Within r2SCAN, monoclinic LuO<sub>4</sub>Ta [P2<sub>1</sub>/c, no. 14] is found to have a highest phonon frequency of 871 cm-1.
CPbTi<sub>2</sub> MAX phase was studied in r2SCAN, where its highest phonon frequency equals 603 cm-1, its mean phonon frequency equals 286 cm-1, its Debye temperature of the mean phonon frequency equals 549 K, its widest phonon gap equals 188 cm-1, its zero point energy equals 53.2 meV/atom and its isochoric specific heat at 298 K equals 0.262 J/(g K).
Within r2SCAN, α-Sr3(PO4)2 [R-3m] is found to have a highest phonon frequency of 1155 cm-1, a highest longitudinal phonon frequency at gamma of 1155 cm-1, a mean phonon frequency of 428 cm-1, a Debye temperature of the mean phonon frequency of 820 K, a widest phonon gap of 320 cm-1 and a zero point energy of 79.5 meV/atom.
PdPtF6 [P21/c] was studied in r2SCAN, where its highest phonon frequency equals 611 cm-1, its highest longitudinal phonon frequency at gamma equals 611 cm-1, its mean phonon frequency equals 291 cm-1, its Debye temperature of the mean phonon frequency equals 558 K, its widest phonon gap equals 183 cm-1 and its zero point energy equals 54.1 meV/atom.
Pr2NiO4 [P42/ncm] was studied in r2SCAN+U, where its highest phonon frequency equals 704 cm-1, its mean phonon frequency equals 289 cm-1, its Debye temperature of the mean phonon frequency equals 554 K, its widest phonon gap equals 9 cm-1, its zero point energy equals 53.7 meV/atom and its isochoric specific heat at 298 K equals 0.359 J/(g K).
TaSb3S8 [R-3m] was studied in r2SCAN+rVV10, where its highest phonon frequency equals 357 cm-1, its mean phonon frequency equals 185 cm-1, its Debye temperature of the mean phonon frequency equals 355 K, its widest phonon gap equals 23 cm-1, its zero point energy equals 34.4 meV/atom and its isochoric specific heat at 298 K equals 0.345 J/(g K).
monoclinic Mn<sub>2</sub>O<sub>7</sub>P<sub>2</sub> [P2<sub>1</sub>/c, no. 14] was studied in r2SCAN+U, where its highest phonon frequency equals 1212 cm-1, its highest longitudinal phonon frequency at gamma equals 1203 cm-1, its mean phonon frequency equals 474 cm-1, its Debye temperature of the mean phonon frequency equals 910 K, its widest phonon gap equals 214 cm-1 and its zero point energy equals 88.2 meV/atom.
orthorhombic B<sub>4</sub>Ca<sub>2</sub>Rh<sub>5</sub> [Fmmm, no. 69] was studied in r2SCAN, where its highest phonon frequency equals 724 cm-1, its mean phonon frequency equals 288 cm-1, its Debye temperature of the mean phonon frequency equals 552 K, its widest phonon gap equals 55 cm-1, its zero point energy equals 53.5 meV/atom and its isochoric specific heat at 298 K equals 0.357 J/(g K).
Within r2SCAN+U, orthorhombic BiMnO<sub>3</sub> is found to have a highest phonon frequency of 596 cm-1, a highest longitudinal phonon frequency at gamma of 596 cm-1, a mean phonon frequency of 283 cm-1, a Debye temperature of the mean phonon frequency of 543 K, a widest phonon gap of 0 cm-1 and a zero point energy of 52.7 meV/atom.
monoclinic Cs<sub>2</sub>S<sub>3</sub>Sn [C2/m, no. 12] was studied in r2SCAN+rVV10, where its highest phonon frequency equals 412 cm-1, its highest longitudinal phonon frequency at gamma equals 412 cm-1, its mean phonon frequency equals 142 cm-1, its Debye temperature of the mean phonon frequency equals 272 K, its widest phonon gap equals 79 cm-1 and its zero point energy equals 26.4 meV/atom.
Ba5Ti2N6 [P-1] was studied in r2SCAN, where its highest phonon frequency equals 783 cm-1, its mean phonon frequency equals 265 cm-1, its Debye temperature of the mean phonon frequency equals 509 K, its widest phonon gap equals 72 cm-1, its zero point energy equals 49.3 meV/atom and its isochoric specific heat at 298 K equals 0.315 J/(g K).
Within r2SCAN+rVV10, tetragonal Al<sub>2</sub>SiTe [I-42d, no. 122] is found to have a highest phonon frequency of 489 cm-1, a highest longitudinal phonon frequency at gamma of 489 cm-1, a mean phonon frequency of 234 cm-1, a Debye temperature of the mean phonon frequency of 449 K, a widest phonon gap of 11 cm-1 and a zero point energy of 43.6 meV/atom.
Within r2SCAN, tetragonal CoGeLa [P4/nmm, no. 129] is found to have a highest phonon frequency of 229 cm-1, a mean phonon frequency of 144 cm-1, a Debye temperature of the mean phonon frequency of 277 K, a widest phonon gap of 0 cm-1, a zero point energy of 26.8 meV/atom and an isochoric specific heat at 298 K of 0.265 J/(g K).
Within r2SCAN+rVV10, tetragonal P<sub>2</sub>S<sub>8</sub>SrTh [P4<sub>2</sub>/mbc, no. 135] is found to have a highest phonon frequency of 620 cm-1, a highest longitudinal phonon frequency at gamma of 620 cm-1, a mean phonon frequency of 248 cm-1, a Debye temperature of the mean phonon frequency of 477 K, a widest phonon gap of 107 cm-1 and a zero point energy of 46.2 meV/atom.
triclinic F<sub>7</sub>PSr [P-1, no. 2] was studied in r2SCAN, where its highest phonon frequency equals 933 cm-1, its highest longitudinal phonon frequency at gamma equals 933 cm-1, its mean phonon frequency equals 371 cm-1, its Debye temperature of the mean phonon frequency equals 711 K, its widest phonon gap equals 149 cm-1 and its zero point energy equals 69.0 meV/atom.
Ge2SeS [Pmc21] was studied in r2SCAN+rVV10, where its highest phonon frequency equals 323 cm-1, its highest longitudinal phonon frequency at gamma equals 323 cm-1, its mean phonon frequency equals 157 cm-1, its Debye temperature of the mean phonon frequency equals 302 K, its widest phonon gap equals 32 cm-1 and its zero point energy equals 29.3 meV/atom.
rhombohedral Bi<sub>2</sub>CaTe<sub>4</sub> [R-3m, no. 166] was studied in r2SCAN+rVV10, where its highest phonon frequency equals 221 cm-1, its highest longitudinal phonon frequency at gamma equals 221 cm-1, its mean phonon frequency equals 95 cm-1, its Debye temperature of the mean phonon frequency equals 183 K, its widest phonon gap equals 11 cm-1 and its zero point energy equals 17.7 meV/atom.
Within r2SCAN+U, trigonal AsNiO<sub>6</sub>Sb [P-31c, no. 163] is found to have a highest phonon frequency of 734 cm-1, a highest longitudinal phonon frequency at gamma of 734 cm-1, a mean phonon frequency of 422 cm-1, a Debye temperature of the mean phonon frequency of 809 K, a widest phonon gap of 15 cm-1 and a zero point energy of 78.4 meV/atom.
Sc2CrVO6 [R3] was studied in r2SCAN+U, where its highest phonon frequency equals 698 cm-1, its highest longitudinal phonon frequency at gamma equals 692 cm-1, its mean phonon frequency equals 383 cm-1, its Debye temperature of the mean phonon frequency equals 734 K, its widest phonon gap equals 19 cm-1 and its zero point energy equals 71.2 meV/atom.
VW2Se2S4 [P3m1] was studied in r2SCAN+rVV10 (remark: has imaginary modes; may be too low, without LO-TO splitting), where its highest phonon frequency equals 433 cm-1.
monoclinic GeMnS<sub>3</sub> [P2<sub>1</sub>/c, no. 14] was studied in r2SCAN+rVV10, where its highest phonon frequency equals 446 cm-1, its mean phonon frequency equals 219 cm-1, its Debye temperature of the mean phonon frequency equals 420 K, its widest phonon gap equals 45 cm-1, its zero point energy equals 40.7 meV/atom and its isochoric specific heat at 298 K equals 0.498 J/(g K).
ZnIn2Te2S2 [P1] was studied in r2SCAN+rVV10, where its highest phonon frequency equals 327 cm-1, its highest longitudinal phonon frequency at gamma equals 327 cm-1, its mean phonon frequency equals 154 cm-1, its Debye temperature of the mean phonon frequency equals 295 K, its widest phonon gap equals 42 cm-1 and its zero point energy equals 28.6 meV/atom.
monoclinic CaO<sub>4</sub>W [P2/c, no. 13] was studied in r2SCAN, where its highest phonon frequency equals 926 cm-1, its highest longitudinal phonon frequency at gamma equals 926 cm-1, its mean phonon frequency equals 377 cm-1, its Debye temperature of the mean phonon frequency equals 724 K, its widest phonon gap equals 34 cm-1 and its zero point energy equals 70.2 meV/atom. As measured, CaO4W (tetragonal, I41/a) has a Debye temperature of 349.1 K (293 K, from elastic constants, Hill average of single-crystal elastic constants).
TiCu2P [I41/amd] was studied in r2SCAN, where its highest phonon frequency equals 379 cm-1, its mean phonon frequency equals 219 cm-1, its Debye temperature of the mean phonon frequency equals 420 K, its widest phonon gap equals 29 cm-1, its zero point energy equals 40.7 meV/atom and its isochoric specific heat at 298 K equals 0.437 J/(g K).
Within r2SCAN+rVV10, monoclinic HfSe<sub>3</sub>Tl<sub>2</sub> [P2<sub>1</sub>/m, no. 11] is found to have a highest phonon frequency of 217 cm-1, a highest longitudinal phonon frequency at gamma of 217 cm-1, a mean phonon frequency of 100 cm-1, a Debye temperature of the mean phonon frequency of 192 K, a widest phonon gap of 0 cm-1 and a zero point energy of 18.6 meV/atom.
ZnSnAsP [I212121] was studied in r2SCAN, where its highest phonon frequency equals 338 cm-1, its highest longitudinal phonon frequency at gamma equals 335 cm-1, its mean phonon frequency equals 188 cm-1, its Debye temperature of the mean phonon frequency equals 360 K, its widest phonon gap equals 51 cm-1 and its zero point energy equals 34.9 meV/atom.
Within r2SCAN, orthorhombic Li<sub>2</sub>O<sub>2</sub> [Pnma, no. 62] is found to have a highest phonon frequency of 874 cm-1, a mean phonon frequency of 400 cm-1, a Debye temperature of the mean phonon frequency of 767 K, a widest phonon gap of 182 cm-1, a zero point energy of 74.3 meV/atom and an isochoric specific heat at 298 K of 1.60 J/(g K).
monoclinic O<sub>6</sub>PdSe<sub>2</sub> [P2<sub>1</sub>/c, no. 14] was studied in r2SCAN, where its highest phonon frequency equals 806 cm-1, its mean phonon frequency equals 391 cm-1, its Debye temperature of the mean phonon frequency equals 749 K, its widest phonon gap equals 129 cm-1, its zero point energy equals 72.6 meV/atom and its isochoric specific heat at 298 K equals 0.453 J/(g K).
Within r2SCAN, 2H-CuInO<sub>2</sub> is found to have a highest phonon frequency of 723 cm-1, a mean phonon frequency of 311 cm-1, a Debye temperature of the mean phonon frequency of 596 K, a widest phonon gap of 106 cm-1, a zero point energy of 57.8 meV/atom and an isochoric specific heat at 298 K of 0.381 J/(g K).
Within r2SCAN, monoclinic BSe<sub>3</sub>Tl [Cc, no. 9] is found to have a highest phonon frequency of 660 cm-1, a mean phonon frequency of 209 cm-1, a Debye temperature of the mean phonon frequency of 401 K, a widest phonon gap of 267 cm-1, a zero point energy of 38.9 meV/atom and an isochoric specific heat at 298 K of 0.242 J/(g K).
Within r2SCAN+rVV10, rhombohedral SnSrTe<sub>2</sub> [R-3m, no. 166] is found to have a highest phonon frequency of 160 cm-1, a highest longitudinal phonon frequency at gamma of 160 cm-1, a mean phonon frequency of 86 cm-1, a Debye temperature of the mean phonon frequency of 165 K, a widest phonon gap of 0 cm-1 and a zero point energy of 16.0 meV/atom.
Within r2SCAN, cubic B<sub>6</sub>Ca [Pm-3m, no. 221] (remark: may be too low, without LO-TO splitting) is found to have a highest phonon frequency of 1282 cm-1.